formula & space group & case & theory & remark & result \\
\hline
trigonal Ga₃BN₃P & P3m1 & neutral B antisite on the P site (B_P), 32-atom simulation cell, with respect to the elemental phases & HSE06 & doubtful: it includes the strain energy of another functional's geometry & formation energy 3.55 eV \\
trigonal Hf₂TaS₂Se₄ & P3m1 & neutral Ta antisite on the Hf site (Ta_Hf) (next to 3 S and 3 Se), calculated in a cell of 36 atoms & rev-vdW-DF2 & - & density of states within about 0.4 eV of the Fermi level 0.348 states/eV per atom \\
Hf4RuRh3 & I4/mmm & (100) surface, 6.8 Å film & LDA & doubtful: it includes the strain energy of another functional's geometry & surface energy 2.24 J/m² \\
Hf3Si & - & (111) film, about 7 Å thick, with Nb for the outermost Hf & LDA & - & work function 4.81 eV \\
RbCu2VS4 & Ama2 & Tl substituting for Rb, 1 in 4 & HSE06 & - & substitution energy 1.97 eV \\
D022 TaAl₃ & - & Zn incorporated on the Ta sublattice (Zn_Ta), substitution level 1/9 & PBEsol & - & substitution energy 2.13 eV \\
tetragonal MnFeNi₂ & P4/mmm & - & r²SCAN & - & density of states within about 0.4 eV of the Fermi level 0.682 states/eV per atom; largest spin moment on one atom 3.605 μB \\
BaLa2Se3 & P-3m1 & (10-10) surface, 7.5 Å film & r²SCAN & - & mean distance to the nearest neighbour 2.907 Å; distance between the film's outermost nuclei 6.183 Å; shortest distance between two atoms 2.794 Å \\
cubic ordered In₀.₇₅Ga₀.₂₅P & Pm3̄m & - & PET-MAD-S 1.6 (machine-learned potential) & - & formation energy -0.05 eV per atom \\
rhombohedral ordered Cd₀.₂₅Zn₀.₇₅Se & R3m & neutral Zn vacancy (V_Zn) (site 1 of 3), calculated in a cell of 32 atoms & mTASK & doubtful: the moment doesn't fit the electron count, so bands are partly filled on this k-mesh & net spin moment of the cell 1.573 μB; largest spin moment on one atom 0.227 μB \\
monoclinic Y₆CuSe₃S₂ & C2/m & - & PBEsol & - & bulk modulus 85 GPa \\
tetragonal Sc₂CrO₆ & I4̄2m & - & PBEsol & - & volume 11.4 Å³ per atom \\
tetragonal TiNb & I4/mmm & neutral Nb antisite on the Ti site (Nb_Ti) (next to 6 Nb and 8 Ti), calculated in a cell of 32 atoms & r²SCAN & doubtful: the result may have an error that comes from the set-up or the analysis & mean outward shift of the defect site's first shell of neighbours -0.005 Å \\
tetragonal W₅Mo & P4/mmm & (110) surface plane, 4.5 Å slab & PBEsol & - & surface energy 3.35 J/m² \\
orthorhombic Hf₃ZrTi₂Ag₆ & Cmm2 & - & PET-OMat-S (machine-learned potential) & - & bulk modulus 109 GPa \\
hexagonal Ba₃SrTa₂O₉ & P6₃/m & N incorporated on the O sublattice (N_O) (5-fold site), substitution level 1/18 & GW (G₀W₀@r²SCAN) & - & calculated widest gap near the Fermi level 2.413 eV; calculated gap between filled and empty levels 2.230 eV \\
delafossite CuInO₂ & - & Nb incorporated on the In sublattice (Nb_In), 25% Nb doping & AM05 & doubtful: the moment doesn't fit the electron count, so bands are partly filled on this k-mesh & net spin moment of the cell 1.345 μB; largest spin moment on one atom 1.010 μB \\
Ag9Cu & Pmmm & (110) surface, 4.6 Å film & PET-OMat-S (machine-learned potential) & - & surface energy 0.73 J/m² \\
tetragonal Ba₃SiO₅ & I4/mcm & Na incorporated on the Si sublattice (Na_Si), substitution level 1/4 & PBEsol & - & net spin moment of the cell 3 μB; largest spin moment on one atom 0.467 μB \\
SrPd2SnAs & P4/nmm & neutral As vacancy, 30-atom cell, from the pure elements & PBEsol & doubtful: it relaxed to a cell whose proportions differ from the given one's by over 8% & formation energy 1.29 eV \\
tetragonal MnFe₂PtNi₂ & P4mm & neutral Fe antisite on the Mn site (Fe_Mn), 54-atom simulation cell, with respect to the elemental phases & MACE-MPA-0 (machine-learned potential) & not the ground state & formation energy 0.04 eV \\
K2IrO4 & C2/m & neutral Ir vacancy, 28-atom cell & PBEsol & doubtful: differences from other cells or methods may come from unequal k-meshes, smearings or other settings & largest spin moment on one atom 0.908 μB \\
tetragonal Sc₂ZrAl₅ & I4/mmm & (100) surface plane, 4.1 Å slab & r²SCAN & - & mean distance to the nearest neighbour 2.833 Å; distance between the film's outermost nuclei 2.752 Å; shortest distance between two atoms 2.742 Å \\
hexagonal MgScGa & P6̄2m & (101̄0) surface plane, 12.0 Å slab & SG4 & doubtful: it includes the strain energy of another functional's geometry & surface energy 1.54 J/m² \\
ThSi2-type YSi2 & I41/amd & Cd substituting for Si, 1 in 20 & PET-OMAD-S (machine-learned potential) & - & substitution energy 0.27 eV \\
B24C5As & Cm & far pair & MACE-MPA-0 (machine-learned potential) & - & interaction energy of the pair (negative for attraction) 0.092 eV \\
NbIrZn & P-62m & Li substituting for Zn, 1 in 9 & PBEsol+DMFT & - & largest lasting moment of a d shell in the paramagnet 0.137 μB; largest instantaneous moment of a d shell 1.748 μB \\
triclinic ordered CdS₀.₅Se₀.₅ & P1̄ & Br incorporated on the S sublattice (Br_S) (site 1 of 2), substitution level 1/9 & PBEsol+D3 & doubtful: it includes the strain energy of another functional's geometry & substitution energy -0.60 eV \\
cubic Mo₃Ir & Pm3̄n & Ti incorporated on the Mo sublattice (Ti_Mo), substitution level 1/24 & TM & doubtful: it includes the strain energy of another functional's geometry & substitution energy -1.04 eV \\
tetragonal Mg₂LaPt₂ & I4/mmm & (100) surface plane, 4.1 Å slab & LDA & doubtful & density of states within about 0.2 eV of the Fermi level 0.571 states/eV per atom \\
MoAlSb & - & (100) film, about 9 Å thick, with In for the outermost Al & LDA & - & work function 4.33 eV \\
trigonal MgHg₃Zn₂Te₆ & P3m1 & neutral Te antisite on the Hg site (Te_Hg) (site 3 of 3), calculated in a cell of 36 atoms & PBEsol & - & mean outward shift of the defect site's first shell of neighbours 0.140 Å; largest shift of a host atom 0.633 Å \\